polar orthorhombic (Pca21) ZrO2 with Mg on 3.12% of the cation sites and compensating vacancies on 1.56% of the O sites, (111) film at -1% biaxial strain, one quasi-random Zr31MgO63 cell, single domain, axis 1 the long one and 3 along the polarization as counted from fluorite by r²SCAN (remark: not checked against measurements) -> piezoelectric coefficient e33 -1.51 C m⁻², piezoelectric coefficient e31 -1.55 C m⁻², piezoelectric coefficient e32 -1.85 C m⁻², piezoelectric coefficient e15 -0.26 C m⁻², piezoelectric coefficient e24 0.71 C m⁻²
ZrO₂:(La,F) in the polar Pca2₁ phase, 12.5% cation-site La and 6.25% anion-site F, σ = 0, Zr₂₈La₄O₆₀F₄ SQS (one configuration), monodomain, direction 1 = longest axis, direction 3 = +P defined from the fluorite structure by HSE (remark: not checked against measurements) -> piezoelectric coefficient e33 -1.31 C m⁻², piezoelectric coefficient e31 -2.23 C m⁻², piezoelectric coefficient e32 -1.48 C m⁻², piezoelectric coefficient e15 -0.38 C m⁻², piezoelectric coefficient e24 0.50 C m⁻²
polar orthorhombic Hf₀.₅Zr₀.₅O₂ doped with 6.25% Al (cation-site basis) with both compensating (1.56%) and uncompensated (1.56%) vacancies on the O sites, σ = 0, Hf₁₅Zr₁₅Al₂O₆₂ SQS (one configuration), monodomain, direction 1 = longest axis, direction 3 = +P defined from the fluorite structure by LDA (remark: not checked against measurements) -> piezoelectric coefficient e33 -1.32 C m⁻², piezoelectric coefficient e31 -0.93 C m⁻², piezoelectric coefficient e32 -1.22 C m⁻², piezoelectric coefficient e15 -0.19 C m⁻², piezoelectric coefficient e24 0.92 C m⁻²
polar Pca2₁ phase of Hf₀.₅Zr₀.₅O₂ with 3.12 cat.% Sr and compensating vacancies on 1.56% of O sites, (001) film, +1% biaxial strain, Zr₁₆Hf₁₅SrO₆₃ SQS cell, single domain, axis 1 = long axis, axis 3 ∥ P (fluorite reference) by GGA-PBEsol (remark: not checked against measurements) -> piezoelectric coefficient e33 -1.67 C m⁻², piezoelectric coefficient e31 -1.93 C m⁻², piezoelectric coefficient e32 -1.73 C m⁻², piezoelectric coefficient e15 -0.38 C m⁻², piezoelectric coefficient e24 0.57 C m⁻²
polar Pca2₁ phase of Hf₀.₅Zr₀.₅O₂ with 6.25 cat.% Gd and compensating vacancies on 1.56% of O sites, (001) film, +3% biaxial strain, Hf₁₅Zr₁₅Gd₂O₆₃ SQS cell, single domain, axis 1 = long axis, axis 3 ∥ P (fluorite reference) by LDA (remark: not checked against measurements) -> piezoelectric coefficient e33 -2.37 C m⁻², piezoelectric coefficient e31 -2.81 C m⁻², piezoelectric coefficient e32 -2.00 C m⁻², piezoelectric coefficient e15 -0.57 C m⁻², piezoelectric coefficient e24 0.43 C m⁻²
polar orthorhombic (Pca21) Hf0.5Zr0.5O2 with Er on 6.25% of the cation sites and compensating vacancies on 1.56% of the O sites, (111) film at 0% biaxial strain, one quasi-random Hf15Zr15Er2O63 cell, single domain, axis 1 the long one and 3 along the polarization as counted from fluorite by r2SCAN+rVV10 (remark: not checked against measurements) -> piezoelectric coefficient e33 -1.34 C m⁻², piezoelectric coefficient e31 -1.25 C m⁻², piezoelectric coefficient e32 -1.53 C m⁻², piezoelectric coefficient e15 -0.17 C m⁻², piezoelectric coefficient e24 0.67 C m⁻²
polar Pca2₁ phase of Hf₀.₅Zr₀.₅O₂ with 18.8 cat.% Lu and compensating vacancies on 4.69% of O sites, σ = 0, Hf₁₃Zr₁₃Lu₆O₆₁ SQS (one configuration), monodomain, direction 1 = longest axis, direction 3 = +P defined from the fluorite structure by GGA-PBEsol (remark: not checked against measurements; the polar phase is strongly distorted) -> piezoelectric coefficient e33 -0.41 C m⁻², piezoelectric coefficient e31 0.16 C m⁻², piezoelectric coefficient e32 -0.56 C m⁻², piezoelectric coefficient e15 0.20 C m⁻², piezoelectric coefficient e24 0.82 C m⁻²
wurtzite AlN co-doped with Mg (25% of cation sites) and Ta (12.5% of cation sites), (0001) film, +1% biaxial strain, one Al₃₀Mg₁₂Ta₆N₄₈ SQS, single-domain by LDA (remark: not checked against measurements) -> piezoelectric coefficient e33 2.71 C m⁻², piezoelectric coefficient e31 -0.59 C m⁻², piezoelectric coefficient e15 -0.24 C m⁻², effective thin-film piezoelectric coefficient e31,f -2.34 C m⁻²
Ti-substituted Pca2₁ Hf₀.₅Zr₀.₅O₂, 25% of cation sites, σ = 0, Hf₁₂Zr₁₂Ti₈O₆₄ SQS (one configuration), monodomain, direction 1 = longest axis, direction 3 = +P defined from the fluorite structure by r2SCAN+rVV10 (remark: not checked against measurements) -> piezoelectric coefficient e33 -2.65 C m⁻², piezoelectric coefficient e31 -5.00 C m⁻², piezoelectric coefficient e32 -3.22 C m⁻², piezoelectric coefficient e15 -1.02 C m⁻², piezoelectric coefficient e24 0.71 C m⁻²
polar Pca2₁ phase of Hf₀.₅Zr₀.₅O₂ with 3.12 cat.% Be and compensating vacancies on 1.56% of O sites, (111) film, -2% biaxial strain, Zr₁₆Hf₁₅BeO₆₃ SQS cell, single domain, axis 1 = long axis, axis 3 ∥ P (fluorite reference) by r2SCAN+rVV10 (remark: not checked against measurements) -> piezoelectric coefficient e33 -1.78 C m⁻², piezoelectric coefficient e31 -1.26 C m⁻², piezoelectric coefficient e32 -1.72 C m⁻², piezoelectric coefficient e15 -0.20 C m⁻², piezoelectric coefficient e24 0.68 C m⁻²
polar Pca2₁ phase of ZrO₂ with 6.25 cat.% La and compensating vacancies on 1.56% of O sites, (111) film, -1% biaxial strain, Zr₃₀La₂O₆₃ SQS cell, single domain, axis 1 = long axis, axis 3 ∥ P (fluorite reference) by GGA-PBEsol (remark: not checked against measurements) -> piezoelectric coefficient e33 -1.72 C m⁻², piezoelectric coefficient e31 -1.23 C m⁻², piezoelectric coefficient e32 -1.79 C m⁻², piezoelectric coefficient e15 -0.27 C m⁻², piezoelectric coefficient e24 0.75 C m⁻²
noncentrosymmetric orthorhombic Pca2₁ polymorph of ZrO₂, (111) thin film under +2% epitaxial strain, equal biaxial, single-domain, Cartesian 1 along the longest lattice vector, 3 along +P with fluorite as the zero of polarization by r2SCAN+rVV10 (remark: not checked against measurements) -> piezoelectric coefficient e33 -1.62 C m⁻², piezoelectric coefficient e31 -2.57 C m⁻², piezoelectric coefficient e32 -2.14 C m⁻², piezoelectric coefficient e15 -0.41 C m⁻², piezoelectric coefficient e24 0.76 C m⁻²
Pca2_1 ZrO₂:(La,Al) with 3.12% La and 3.12% Al on the cation sublattice and 1.56% charge-compensating V_O on the O sublattice, σ = 0, Zr₃₀LaAlO₆₃ SQS (one configuration), monodomain, direction 1 = longest axis, direction 3 = +P defined from the fluorite structure by HSE (remark: not checked against measurements) -> piezoelectric coefficient e33 -1.43 C m⁻², piezoelectric coefficient e31 -1.79 C m⁻², piezoelectric coefficient e32 -1.90 C m⁻², piezoelectric coefficient e15 -0.29 C m⁻², piezoelectric coefficient e24 0.53 C m⁻²
polar orthorhombic (Pca21) Hf0.5Zr0.5O2 with La on 6.25% of the cation sites and compensating vacancies on 1.56% of the O sites, (111) film at 0% biaxial strain, one quasi-random Hf15Zr15La2O63 cell, single domain, axis 1 the long one and 3 along the polarization as counted from fluorite by r²SCAN (remark: not checked against measurements) -> piezoelectric coefficient e33 -1.33 C m⁻², piezoelectric coefficient e31 -1.84 C m⁻², piezoelectric coefficient e32 -1.70 C m⁻², piezoelectric coefficient e15 -0.38 C m⁻², piezoelectric coefficient e24 0.61 C m⁻²
wurtzite Al0.67Sc0.33N with Ca on 2.08% of the cation sites and Ti on 2.08% of the cation sites, stress-free, one quasi-random Al30Sc16TiCaN48 cell, single domain by GGA-PBEsol (remark: not checked against measurements) -> piezoelectric coefficient e33 2.80 C m⁻², piezoelectric coefficient e31 -0.73 C m⁻², piezoelectric coefficient e15 -0.25 C m⁻², effective thin-film piezoelectric coefficient e31,f -2.86 C m⁻²
wurtzite GaN co-doped with Mg (8.33% of cation sites) and Hf (8.33% of cation sites), (0001) film, -2% biaxial strain, one Ga₄₀Mg₄Hf₄N₄₈ SQS, single-domain by LDA (remark: not checked against measurements) -> piezoelectric coefficient e33 0.93 C m⁻², piezoelectric coefficient e31 -0.68 C m⁻², piezoelectric coefficient e15 -0.43 C m⁻², effective thin-film piezoelectric coefficient e31,f -0.98 C m⁻²
w-AlN:Sc with Sc at 8.33% of cation sites, (0001) film, +2% biaxial strain, one Al₄₄Sc₄N₄₈ SQS, single-domain by GGA-PBEsol (remark: not checked against measurements) -> piezoelectric coefficient e33 2.35 C m⁻², piezoelectric coefficient e31 -0.59 C m⁻², piezoelectric coefficient e15 -0.19 C m⁻², effective thin-film piezoelectric coefficient e31,f -1.67 C m⁻²
wurtzite AlN with Mg on 12.5% of the cation sites and Hf on 12.5% of the cation sites, with the dopants filling adjacent basal planes in turn, stress-free, Al36Mg6Hf6N48 cell, single domain by GGA-PBEsol (remark: not checked against measurements) -> piezoelectric coefficient e33 1.38 C m⁻², piezoelectric coefficient e31 -0.49 C m⁻², piezoelectric coefficient e15 -0.43 C m⁻², effective thin-film piezoelectric coefficient e31,f -1.01 C m⁻²
polar orthorhombic (Pca21) Hf0.5Zr0.5O2 with Ti on 12.5% of the cation sites, (001) film at +2% biaxial strain, one quasi-random Hf14Zr14Ti4O64 cell, single domain, axis 1 the long one and 3 along the polarization as counted from fluorite by GGA-PBEsol (remark: not checked against measurements) -> piezoelectric coefficient e33 -2.96 C m⁻², piezoelectric coefficient e31 -5.39 C m⁻², piezoelectric coefficient e32 -3.21 C m⁻², piezoelectric coefficient e15 -0.85 C m⁻², piezoelectric coefficient e24 0.44 C m⁻²
Ge-substituted Pca2₁ ZrO₂, 6.25% of cation sites, (001) film, -1% biaxial strain, Zr₃₀Ge₂O₆₄ SQS cell, single domain, axis 1 = long axis, axis 3 ∥ P (fluorite reference) by r2SCAN+rVV10 (remark: not checked against measurements) -> piezoelectric coefficient e33 -1.62 C m⁻², piezoelectric coefficient e31 -1.86 C m⁻², piezoelectric coefficient e32 -2.23 C m⁻², piezoelectric coefficient e15 -0.25 C m⁻², piezoelectric coefficient e24 0.94 C m⁻²
wurtzite Al₀.₆₇Sc₀.₃₃N co-doped with Zn (4.17% of cation sites) and Hf (4.17% of cation sites), unstressed single-domain crystal, disorder represented by a single Al₂₈Sc₁₆Hf₂Zn₂N₄₈ quasirandom cell by GGA-PBEsol (remark: not checked against measurements) -> piezoelectric coefficient e33 2.95 C m⁻², piezoelectric coefficient e31 -0.77 C m⁻², piezoelectric coefficient e15 -0.24 C m⁻², effective thin-film piezoelectric coefficient e31,f -3.18 C m⁻²
oxygen-deficient ferroelectric o-phase HfO₂ (Pca2_1), uncompensated, O-site vacancy fraction 1.56%, σ = 0, Hf₃₂O₆₃ simulation cell, monodomain, direction 1 = longest axis, direction 3 = +P defined from the fluorite structure by r²SCAN (remark: not checked against measurements) -> piezoelectric coefficient e33 -1.38 C m⁻², piezoelectric coefficient e31 -1.71 C m⁻², piezoelectric coefficient e32 -1.43 C m⁻², piezoelectric coefficient e15 -0.27 C m⁻², piezoelectric coefficient e24 0.63 C m⁻²
germanium-doped wurtzite Al₀.₇₅Sc₀.₂₅N (6.25% of the cation sites) with 2.08% compensating cation vacancies, unstressed single-domain crystal, disorder represented by a single Al₃₂Sc₁₂Ge₃N₄₈ quasirandom cell by LDA (remark: not checked against measurements) -> piezoelectric coefficient e33 2.38 C m⁻², piezoelectric coefficient e31 -0.62 C m⁻², piezoelectric coefficient e15 -0.32 C m⁻², effective thin-film piezoelectric coefficient e31,f -1.91 C m⁻²
polar orthorhombic (Pca21) Hf0.5Zr0.5O2 with In on 3.12% of the cation sites and Ta on 3.12% of the cation sites, stress-free, one quasi-random Hf15Zr15InTaO64 cell, single domain, axis 1 the long one and 3 along the polarization as counted from fluorite by r2SCAN+rVV10 (remark: not checked against measurements) -> piezoelectric coefficient e33 -1.53 C m⁻², piezoelectric coefficient e31 -1.77 C m⁻², piezoelectric coefficient e32 -1.65 C m⁻², piezoelectric coefficient e15 -0.26 C m⁻², piezoelectric coefficient e24 0.67 C m⁻²